amorphous InGaO_x (In/Ga = 1/1), O atom (neighbours Ga at 1.90 Å (which has 5 O), Ga at 2.01 Å (5 O), Ga at 2.07 Å (5 O), In at 2.26 Å (6 O)), defect-free, quenched sample 1, 1 eV broadening, energy scale calibrated to ZnO's measured peak / r²SCAN with half a core hole (remark: such values missed their lab check; a learned potential made the glass) / O K-edge XANES onset energy at σ = 0.25 Mb 532.52 eV / centroid energy of the O K-edge absorption spectrum between 528 and 548 eV 539.25 eV / energy of the 1st of 4 peaks in the oxygen K-edge X-ray absorption spectrum 534.6 eV / E$_{peak}$ (O K-edge XAS, 2nd of 4 peaks) 538.7 eV / energy of the 3rd of 4 absorption maxima at the oxygen K edge 540.8 eV / position of the 4th of 4 absorption peaks at the O K edge 544.0 eV